With DFT-r2SCAN, we obtain for Ta8MnMo (space group P-1, #2) (at 7.5 GPa) a longest distance from Mn to its first shell of neighbours of 2.689 Å and a change in volume of -3.275 %.

With DFT-r2SCAN, we obtain for MnCo (space group Pmma) (at 8 GPa) a longest distance from Mn to its first shell of neighbours of 2.441 Å and a change in volume of -2.423 %.

With DFT-r2SCAN, we obtain for V6Mo3MnCr2 (space group Cmmm, #65) (under uniaxial strain of +2.4% in the [010] direction) a longest distance from Mn to its first shell of neighbours of 2.571 Å and a mean transverse strain of -0.907 %.

Calculations on MnAlSn (space group Pnma, #62) ((001)-plane biaxial strain: -0.8%) with DFT-HSE06 yield a longest distance from Mn to its first shell of neighbours of 3.236 Å and a strain normal to the (001) plane of 0.871 %.

With DFT-r2SCAN, we obtain for MnFe2 (space group Cmcm, #63) a longest distance from Mn to its first shell of neighbours of 2.458 Å.